α-cristobalite SiO2(101) with 4.9 single silanols per nm², band of the O-H stretch of weakly hydrogen-bonded OH bonded to Si (one mode per cell) at the reacting site before the step O-H* + GaMe3 → O-GaMe2* + CH4, 1.6 nm² cell / rev-vdW-DF2 / mean bond distance of the stretching bonds 0.981 Å
Si(100)-(2×1):H with one H bonded to each Si of every dimer, band of the antisymmetric C-H stretch of CH3 bonded to O (the lower in wavenumber of 2 such; 2 modes per cell) at the reacting site after the step Si-H* + Si(nPr)(OMe)3 → Si-Si(nPr)(OMe)2* + MeOH, 1.2 nm² per periodic cell / PBEsol (remark: the product may have lower forms) / mean bond distance of the stretching bonds 1.107 Å
β-Si3N4(0001) surface terminated with 6.0 NH2 and 6.0 NH per nm², band of the symmetric N-H stretch of weakly hydrogen-bonded NH2 bonded to Si (4 modes per cell) at the reacting site before the step N-H* + Hf(MeCp)2Me(OMe) → N-Hf(MeCp)2(OMe)* + CH4, 1.5 nm² per periodic cell / r²SCAN+rVV10 / mean bond distance of the stretching bonds 1.011 Å / Cartesian IFC between the bonded atoms in the bond direction 41.8 eV/Å² / H···N hydrogen-bond length 2.24 Å